Simulation summary

Q: What does HSE06 give for the (100) surface of TaBa₂O₃N [Cmcm, no. 63] (BaO termination above TaON, from the bulk band edges)?
A: The E_vac − E_VBM is 2.68 eV.

Q: What does HSE06 give for a pair made of titanium substituting for aluminum and carbon substituting for aluminum in α-Al₂O₃ [R3̄c, no. 167] (remark: C_Al–Ti_Al(-4) has rearranged away from the named sites; the host may rearrange around C_Al–Ti_Al(-4); shallow levels aren't counted)?
A: The lowest stable charge state is -4 e.